According to r2SCAN, tetragonal V2RhPd [P4/mmm, #123] has a worst-axis resistivity scaling figure of merit ρ0 × λ of 11.8 ×10⁻¹⁶ Ω m².

At the r2SCAN level, monoclinic AgAu5Sn6 [C2/m, #12] shows an E_f of -0.03 eV per atom.

According to r²SCAN+U, monoclinic BaMn(PO4)2 [C2/m, #12] has a slope of Eg versus pressure of 52.1 meV/GPa, a calculated bandgap volume deformation potential αV of -3.50 eV, a calculated slope of the minimum direct gap vs. ln(V/V0) of -3.45 eV, a volume dependence of the magnetic moment, ∂ln m/∂ln V of 0.20 and a bulk modulus (K) of 67.1 GPa.

According to HSE06, CoHfBr6 [P-31c] has a calculated Eg (direct) of 3.60 eV and a calculated Eg (with SOC) of 3.54 eV.

At the r2SCAN level, tetragonal ordered PbZr0.5Ti0.5O3 [P4mm, #99] shows an energy separation between the two highest valence bands of 0.00 eV.

According to r²SCAN+rVV10, triclinic C12H13N3O3 [P-1, #2] has a nitrogen 2p occupation number per atom of 3.2 and an occupied N 2p band centre relative to the VBM of -6.12 eV.

According to r2SCAN, hexagonal Hf4Ga3 [P6/mmm, #191] has a CIELAB lightness L* of 79, an a* (CIELAB colour) of -1, a CIELAB b* of -1 and a chroma C* of 2.

At the r2SCAN level, tetragonal Ag12ZnAl3 [P4/mmm, #123] shows a R(450 nm) of 60 %, a R(550 nm) of 78 %, a R(633 nm) of 78 % and a R(650 nm) of 77 %.

According to r2SCAN, KTeF5 [Pbcm] has a calculated lowest direct energy gap with spin–orbit effects of 5.97 eV.

According to r2SCAN, hexagonal Nb2Fe3Pt [P6_3/mmc, #194] has a CIELAB lightness L* of 81, an a* (CIELAB colour) of 2, a CIELAB b* of 2 and a chroma C* of 3.

At the r²SCAN+rVV10 shifted to the HSE06 gap level, monoclinic C7H7ClCoN2O4 [C2/c, #15] shows an absorption threshold for vertical transitions at α = 1 μm⁻¹ of 4.54 eV, a calculated absorption onset energy minus bandgap of 0.13 eV, an absorption threshold for vertical transitions at α = 10 μm⁻¹ of 6.59 eV, a 589 nm absorption coefficient due to k-conserving transitions of 0.00 per μm and a photovoltaic efficiency limit of a 0.5 μm film from direct optical transitions of 0.0 %.

At the r²SCAN+U+rVV10 level, rhombohedral Ag2CdMnBr6 [R3, #146] shows a valence-band hole effective mass within the ab plane of 2.7 m₀ and a m*h,∥c of 2.8 m₀.

According to r2SCAN, Ba8MgAu4 [C2/m] has a second-order elastic constant C11 of 20.6 GPa, a second-order elastic constant C12 of 13.3 GPa, a second-order elastic constant C13 of 12.5 GPa, a second-order elastic constant C22 of 26.7 GPa, a second-order elastic constant C23 of 14.9 GPa and a second-order elastic constant C33 of 27.4 GPa.

At the r2SCAN level, monoclinic SrPt2InSb [P2_1/m, #11] shows a small-sphere absorption in water over the 400–700 nm range of 28 μm²/μm³ and a small-sphere absorption in water over the 700–1350 nm range of 6.2 μm²/μm³.

According to r2SCAN, orthorhombic Mg3IrBi [Pmma, #51] has a density of 7.26 g cm⁻³.

At the r2SCAN level, rhombohedral Sc4IrAg3 [R-3m, #166] shows a small-sphere absorption in water over the 400–700 nm range of 23 μm²/μm³ and a small-sphere absorption in water over the 700–1350 nm range of 8.8 μm²/μm³.